crystal  system  theory  remark  ⁷¹Ga quadrupolar coupling constant C_Q [MHz]
amorphous 4:2:3 indium-gallium-zinc oxide  Ga atom (bonded to 4 O; 3.71 Å from the defect) at an O vacancy (charge 0; the missing O was bonded to 1 In, 1 Ga and 2 Zn; nearest metals Ga at 1.7 Å, Zn at 1.9 Å, Zn at 2.0 Å, In at 2.9 Å and Ga at 3.2 Å)  HSE06 on r2SCAN geometries  such values missed their lab check; a learned potential made the glass  -8.4
a-InGaZnO₄ at a low density of 5.53 g/cm³  Ga atom (bonded to 4 O; 3.75 Å from the defect) at interstitial H (charge +1; as a hydroxyl; nearest metals Ga at 2.4 Å, In at 2.7 Å, Ga at 2.8 Å, Zn at 2.9 Å and Ga at 2.9 Å)  LAK on r2SCAN geometries  such values missed their lab check; a learned potential made the glass  -10.8